Simulation summary

We ran r2SCAN on a substitutional antimony impurity at the arsenic site (Sb_As) (next to 2 Ga and 2 In) in triclinic InGa3PAs3 in P1, triclinic (1 out of 12) and found that its substitution energy is 0.9 eV.
We ran r²SCAN+SOC on a substitutional indium impurity at the silver site (In_Ag) (4-fold site) in orthorhombic Sr2Ag3ZnAl4 in C222, orthorhombic (1 out of 9) and found that its substitution energy is -0.3 eV.
We ran PET-MAD-S 1.6 (machine-learned potential) on Zn substituting for In in Zr6PdIn in Pm-3 (1 in 4) and found that its substitution energy is 0.6 eV.
We ran r2SCAN on Si substituting for Sb (4-fold site) in LaCuPdSb2 in Cmme (1 in 12) and found that its substitution energy is 0.1 eV.
We ran LDA on a substitutional nickel impurity at the iridium site (Ni_Ir) (4-fold site) in orthorhombic BaIr2Sn2 in Cmme, orthorhombic (1 out of 12) (remark: doubtful: it includes the strain energy of another functional's geometry) and found that its substitution energy is 0.3 eV.
When a substitutional lithium impurity at the magnesium site (Li_Mg) in hexagonal Mg2Ga in P63/mmc, hexagonal (1 out of 36) is calculated with HSE06 (remark: doubtful: it includes the strain energy of another functional's geometry), the substitution energy is -0.2 eV.
We ran optPBE-vdW on a substitutional chromium impurity at the tungsten site (Cr_W) (site 4 of 4) in trigonal W2SSe3 in P3m1, trigonal (1 out of 12) (remark: doubtful: it includes the strain energy of another functional's geometry) and found that its substitution energy is 0.3 eV.
We ran PET-OMat-S (machine-learned potential) on a substitutional iron impurity at the aluminum site (Fe_Al) in monoclinic Ca2LaAlN in P2/m, monoclinic (1 out of 6) and found that its substitution energy is 2.4 eV.
When Cd substituting for Sb in LaSn2Sb in P4/mmm (1 in 8) is calculated with PBEsol, the substitution energy is 0.3 eV.
We ran r²SCAN+D3(BJ) on a substitutional antimony impurity at the selenium site (Sb_Se) (next to 3 Zr) in trigonal ZrSn3S6Se2 in P3m1, trigonal (1 out of 6) and found that its substitution energy is 2.9 eV.
When a substitutional arsenic impurity at the tellurium site (As_Te) (site 4 of 4) in orthorhombic NbMo2ReTe8 in Pmm2, orthorhombic (1 out of 32) is calculated with HSE06 (remark: doubtful: it includes the strain energy of another functional's geometry), the substitution energy is 1.0 eV.
We ran PBEsol on Ni substituting for Cu in Sc4PtCu2Al in R-3m (1 in 8) and found that its substitution energy is -0.3 eV.
We ran SevenNet-0 (machine-learned potential) on Pb substituting for Al in SrNiAl2 in R-3m (1 in 16) and found that its substitution energy is 0.8 eV.
When a substitutional nitrogen impurity at the oxygen site (N_O) (site 1 of 4) in monoclinic CdSn3O4 in P21/m, monoclinic (1 out of 16) is calculated with HSE06+D3(BJ) (remark: doubtful: it includes the strain energy of another functional's geometry), the substitution energy is 4.1 eV.
We ran r²SCAN+rVV10 on a substitutional antimony impurity at the arsenic site (Sb_As) (site 1 of 3) in orthorhombic Al6PAs5 in C222, orthorhombic (1 out of 10) and found that its substitution energy is 1.0 eV.
We ran PBEsol on a substitutional beryllium impurity at the indium site (Be_In) in cubic InTe in Fm-3m, cubic (1 out of 16) and found that its substitution energy is 1.0 eV.
When Sn substituting for Al (site 3 of 4) in Ga2Al4P5As in Cm (1 in 12) is calculated with r2SCAN (remark: doubtful), the substitution energy is 2.4 eV.
We ran N12 on a substitutional oxygen impurity at the boron site (O_B) in orthorhombic TiB in Pnma, orthorhombic (1 out of 16) (remark: doubtful: it includes the strain energy of another functional's geometry) and found that its substitution energy is -0.9 eV.
When a substitutional phosphorus impurity at the sulfur site (P_S) in tetragonal Nb5S4 in I4/m, tetragonal (1 out of 12) is calculated with PBEsol, the substitution energy is 0.2 eV.
We ran vdW-DF3-opt2 on a substitutional fluorine impurity at the chlorine site (F_Cl) (next to 1 Au) in tetragonal Cs2CuAuCl6 in I4/mmm, tetragonal (1 out of 18) and found that its substitution energy is -0.9 eV.
We ran HSE06 on a substitutional lutetium impurity at the scandium site (Lu_Sc) in tetragonal ScNi2Cu4 in I4/mmm, tetragonal (1 out of 4) (remark: doubtful: it includes the strain energy of another functional's geometry) and found that its substitution energy is -0.1 eV.
We ran r2SCAN on Pt substituting for Ru in Ba2LaRuO6 in R-3 (1 in 4) (remark: not the ground state) and found that its substitution energy is 2.3 eV.
We ran LDA on a substitutional tellurium impurity at the bismuth site (Te_Bi) in cubic IrBiSe in P213, cubic (1 out of 8) (remark: doubtful) and found that its substitution energy is 0.0 eV.
We ran r²SCAN+SOC on a substitutional silicon impurity at the aluminum site (Si_Al) (next to 6 Al, 2 Ir and 5 Pd) in rhombohedral IrPd3Al4 in R3, rhombohedral (1 out of 16) (remark: doubtful: it includes the strain energy of another functional's geometry) and found that its substitution energy is 0.5 eV.
When a substitutional gallium impurity at the germanium site (Ga_Ge) in hexagonal LaCu3Ge2 in P63/mmc, hexagonal (1 out of 12) is calculated with PBEsol, the substitution energy is 0.1 eV.
We ran r2SCAN on a substitutional silver impurity at the zinc site (Ag_Zn) in rhombohedral Ca3Mg7Zn2 in R-3m, rhombohedral (1 out of 8) and found that its substitution energy is -0.2 eV.
We ran LDA on a substitutional strontium impurity at the molybdenum site (Sr_Mo) in A15 Mo3Si in Pm-3n, cubic (1 out of 24) (remark: doubtful: it includes the strain energy of another functional's geometry) and found that its substitution energy is 4.6 eV.
We ran PET-OMat-S (machine-learned potential) on W substituting for Al in Heusler TiCo2Al in Fm-3m (1 in 8) and found that its substitution energy is 2.5 eV.
When a substitutional lead impurity at the germanium site (Pb_Ge) in monoclinic Sc4GeS2 in P21/m, monoclinic (1 out of 4) is calculated with r2SCAN, the substitution energy is 0.9 eV.
We ran r2SCAN on a substitutional sulfur impurity at the phosphorus site (S_P) (next to 3 Ga and 1 In) in trigonal In4Ga4P3As5 in P3m1, trigonal (1 out of 9) and found that its substitution energy is 0.2 eV.
We ran BEEF-vdW on a substitutional iron impurity at the bismuth site (Fe_Bi) (7-fold site) in triclinic BiNbO4 in P-1, triclinic (1 out of 4) (remark: doubtful: it includes the strain energy of another functional's geometry) and found that its substitution energy is 1.5 eV.
When Mn substituting for Zr (site 1 of 3) in Zr6NbC7 in R-3m (1 in 18) is calculated with r2SCAN, the substitution energy is 3.6 eV.